DFT results

Formula & Symmetry & Theory & Remark & Result \\
\hline
Ti2NbS3Te3 & #156 & r²SCAN+D3(BJ) & - & volume 22.7 Å³/atom \\
Hf2Zr4MnSn2 & Amm2 & MACE-MPA-0 (machine-learned potential) & doubtful: it relaxed to a cell whose proportions differ from the given one's by over 8% & shear modulus (Hill average) 45.30 GPa; Young's modulus (Hill average) 118.0 GPa; Poisson's ratio (Hill average) 0.302; longitudinal speed of sound in a polycrystal 4.269 km/s; transverse speed of sound in a polycrystal 2.273 km/s; elastic Debye temperature 272.6 K \\